First-principles data

Crystal & Symmetry & System & Theory & Result & measured \\
\hline
trigonal ordered W$_{0.25}$Mo$_{0.75}$N & P$\bar{3}$m1 & +2% isotropic strain within the (0001) plane & PBE & N(E) within ~0.2 eV of E$_{F}$ 0.398 states/eV per atom; strain energy 16.80 meV per atom; average in-plane stress (tensile positive) 12.76 GPa & - \\
δ′-NbN & - & -2% isotropic strain within the (10$\bar{1}$0) plane & revPBE & N(E) within ~0.2 eV of E$_{F}$ 0.198 states/eV per atom; mean Fermi velocity ⟨v$_{F}$⟩ 5.110 10⁵ m/s & - \\
trigonal MoReS$_{2}$Se$_{2}$ & P3m1 & - & revPBE & N(E) within ~0.2 eV of E$_{F}$ 0.480 states/eV per atom & - \\
tetragonal iron cobalt nickel germanide (FeCo$_{3}$Ni$_{3}$Ge) & P4mm & - & PBE & N(E) within ~0.2 eV of E$_{F}$ 0.894 states/eV per atom; electron spin polarization in an energy window around E$_{F}$ -42.22 %; largest atomic spin magnetic moment 2.633 μB & - \\
tetragonal cadmium tin sulfide (CdSnS$_{2}$) & P4mm & at p = 1 GPa & LDA & N(E) within ~0.2 eV of E$_{F}$ 0.242 states/eV per atom; mean Fermi velocity ⟨v$_{F}$⟩ 4.620 10⁵ m/s & - \\
rhombohedral vanadium aluminum oxide (VAlO$_{3}$) & R3c & nonmagnetic calculation & PBEsol & N(E) within ~0.2 eV of E$_{F}$ 0.953 states/eV per atom & - \\
body-centered cubic Sr & - & - & PBE & N(E) within ~0.2 eV of E$_{F}$ 1.256 states/eV per atom; mean Fermi velocity ⟨v$_{F}$⟩ 2.726 10⁵ m/s; Voigt–Reuss–Hill shear modulus 6.44 GPa; modulus of elasticity (Hill average) 16.38 GPa; elastic tensor component C$_{11}$ 14.29 GPa; elastic tensor component C$_{12}$ 10.82 GPa & Sr (Fm-3m): shear modulus = 6.03 GPa; Sr (fcc, Fm-3m): Young's modulus = 16 GPa \\
Re₂S₃Se & - & sheet & PBE & N(E) within ~0.2 eV of E$_{F}$ 0.251 states/eV per atom & - \\